crystal & system & theory & remark & ⁶⁷Zn quadrupole coupling constant (C_Q) [MHz] & η (EFG) \\
\hline
a-InGaZnO$_4$ cooled at a rate of 3 × 10¹² K/s & Zn atom (bonded to 4 O; 3.49 Å from the defect) at interstitial H (charge -1; as a hydroxyl; nearest metals Ga at 2.2 Å, In at 2.5 Å, Zn at 2.6 Å, Ga at 2.7 Å and Ga at 2.8 Å) & DFT (r2SCAN) & such values missed their lab check; a learned potential made the glass; it may ionize in a larger cell; metals trap two of the electrons, and in HSE06 such forms are almost never as stable as charge +1; includes a lasting rearrangement of the glass; the sign means little, as η is near 1 & 30.6 & 0.91 \\